Simulation summary

| Formula | Symmetry | System | Functional | Result |
|---|---|---|---|---|
| BiIn | I4/m | - | HSE06 hybrid DFT | near-Fermi-level density of states (DOS, window half-width ≈ 0.4 eV) 0.463 states/eV per atom |
| Ag2Pd2Sr7 | Imm2 | V_Ag^{0} (8-fold site), 33-atom host supercell | HSE06 hybrid DFT | near-Fermi-level density of states (DOS, window half-width ≈ 0.4 eV) 0.517 states/eV per atom |
| FeV5C2 | Pmn21 | - | r2SCAN meta-GGA | near-Fermi-level density of states (DOS, window half-width ≈ 0.4 eV) 0.879 states/eV per atom; E_mix (ref. V3C and Fe3C, both Pnma) 42.37 meV/atom |
| Rh2AgSe4 | I41/amd | I substituting for Se, 1 in 16 | TM | near-Fermi-level density of states (DOS, window half-width ≈ 0.4 eV) 0.467 states/eV per atom |
| Ag3Cd2BiO6 | C2/m | - | WC | near-Fermi-level density of states (DOS, window half-width ≈ 0.4 eV) 0.293 states/eV per atom |
| Ti5O9 | P-1 | Ca_Ti (site 5 of 6), 1 out of 10 | WC | near-Fermi-level density of states (DOS, window half-width ≈ 0.4 eV) 0.362 states/eV per atom; spin polarization near the Fermi level 16.44 %; total magnetization of the cell 0.899 μ_B; largest local magnetic moment (spin contribution) 0.437 μ_B |
| Nb3B4 | C2/m | Se_B (9-fold site), 1 out of 20 | HISS | near-Fermi-level density of states (DOS, window half-width ≈ 0.4 eV) 0.267 states/eV per atom |
| ZrHfCSb | P63mc | Sb_i^{0}, 32-atom host supercell | DFT (PBEsol) | near-Fermi-level density of states (DOS, window half-width ≈ 0.4 eV) 0.427 states/eV per atom |
| Ru4SrSb12 | Im-3 | Ge_Sb, 1 out of 24 | optB88-vdW | near-Fermi-level density of states (DOS, window half-width ≈ 0.4 eV) 0.552 states/eV per atom |
| VCrB2 | Amm2 | Ti substituting for V, 1 in 7 | DFT (PBEsol) | near-Fermi-level density of states (DOS, window half-width ≈ 0.4 eV) 0.510 states/eV per atom |
| Zn4AgAu5 | P4/mmm | Sn_Zn (8-fold site), 1 out of 16 | vdW-DF2 | near-Fermi-level density of states (DOS, window half-width ≈ 0.4 eV) 0.272 states/eV per atom |
| Ga4AuRh3La2 | P-4m2 | Au_La^{0}, 30-atom host supercell | HSE06 hybrid DFT | near-Fermi-level density of states (DOS, window half-width ≈ 0.4 eV) 0.508 states/eV per atom |
| Cd2SSe | I41/amd | Cd_i^{0}, 32-atom host supercell | DFT (PBEsol) | near-Fermi-level density of states (DOS, window half-width ≈ 0.4 eV) 0.098 states/eV per atom |
| Ti2GaC MAX phase | P63/mmc | Pt substituting for Ti, 1 in 16 | HSE06 hybrid DFT | near-Fermi-level density of states (DOS, window half-width ≈ 0.4 eV) 0.295 states/eV per atom |
| Ni8ScLa3 | Cm | V_Ni^{0} (site 1 of 4), 36-atom host supercell | r2SCAN meta-GGA | near-Fermi-level density of states (DOS, window half-width ≈ 0.4 eV) 0.672 states/eV per atom |
| Zn2Sc | P-62m | W_Sc, 1 out of 9 | r2SCAN meta-GGA | near-Fermi-level density of states (DOS, window half-width ≈ 0.4 eV) 0.456 states/eV per atom |